First-principles data

Task: estimate the r2SCAN result for Mg3Ir2Sc3 (space group #189).
Answer: D_calc 6.222 g/cm^3, mean nearest-neighbor separation 2.833 Å, unit-cell parameter a 7.522 Å, c-axis lattice parameter 3.226 Å and Mg-site bond length averaged over the 12 nearest neighbours 3.113 Å

Task: estimate the r2SCAN+D3(BJ) result for C5H5ClIAs (space group P21/m) (at 1 GPa).
Answer: unit-cell parameter a 7.301 Å, b-axis length 6.287 Å, c-axis lattice parameter 8.508 Å, D_calc 2.588 g/cm^3, mean nearest-neighbor separation 1.300 Å and shortest I–X distance (X in the first shell) 1.639 Å